We ran GGA-PBEsol on antiperovskite K₃BrO and found that its me* is 0.34 m₀.

When InAlN₂ (#160) ((0001)-plane biaxial strain: -1.6%) is calculated with GGA-PBE, the me* is 0.14 m₀.

We ran BLYP+D3(BJ) on Na₃Li₃Sb₂ (#187) and found that its me* is 0.35 m₀.

When AlB3N4 (P-43m) is calculated with GGA-PBEsol, the me* is 0.40 m₀.

In experiments on SiC (F-43m), the electron mass is 0.31 m_e (zincblende). We ran GGA-PBEsol on 3C-SiC and found that its me* is 0.29 m₀.

We ran GGA-PBEsol on TaInN₂ (#156) (remark: doubtful: the gap is so narrow that the bands may be inverted) and found that its me* is 0.29 m₀.

When InGa₃P₄ (#115) is calculated with rSCAN (remark: doubtful), the me* is 0.21 m₀.

When rock-salt BaS (Fm-3m) (-1% biaxial strain in the (001) plane) is calculated with PBE+D3(BJ)+SOC (remark: doubtful), the me* is 0.43 m₀.

When CdSe (P63mc) is measured, the electron mass is 0.13 m_e (mean value). We ran PBE+D3(BJ) on wurtzite CdSe (P63mc) and found that its me* is 0.07 m₀.

We ran GGA-PBEsol on InAl₂P₃ (#156) and found that its me* is 0.34 m₀.

We ran WC+SOC on rock-salt CaSe (Fm-3m) (at 6 GPa) and found that its me* is 0.33 m₀.

When MgIn2GeN4 (I-4) is calculated with vdW-DF-cx, the me* is 0.10 m₀.

When Al₃P₂Sb (#119) ((001)-plane biaxial strain: +1.6%) is calculated with RPBE, the me* is 0.37 m₀.

We ran TASK on NaCl-type BaSe (-0.5% [110] uniaxial strain) (remark: doubtful) and found that its me* is 0.41 m₀.

We ran GGA-PBE on YScGaN₃ (#156) and found that its me* is 0.36 m₀.

When antifluorite Rb₂Te is calculated with r²SCAN, the me* is 0.32 m₀.

When SrMg2Sb2 (P-3m1) (on the lattice of CaMg2Sb2) is calculated with r²SCAN, the me* is 0.31 m₀.

When NaCl-type BaTe (ε = +1.5% along [110], all other strain components zero) is calculated with WC (remark: doubtful), the me* is 0.36 m₀.

Experiment gives CdTe (F-43m) at ambient pressure an electron mass of 0.11 m_e (298 K). When zinc-blende CdTe (F-43m) (at 4.5 GPa) is calculated with r²SCAN, the me* is 0.10 m₀.

Experiment gives CdS (wurtzite, P63mc) at ambient pressure an electron mass of 0.208 m_e. When zinc-blende CdS (6 GPa) is calculated with SCAN, the me* is 0.16 m₀.

We ran GGA-PBEsol on c-BN (-3% equibiaxial strain in (110), other strain components zero) and found that its me* is 0.38 m₀.

When InI (#63) (3 GPa) is calculated with DFT-LDA, the me* is 0.13 m₀.

We ran PW91 on cubic perovskite CsCdF3 (Pm-3m) and found that its me* is 0.41 m₀.

When CaCl2-type CaBr2 (Pnnm) is calculated with GGA-PBEsol, the me* is 0.78 m₀.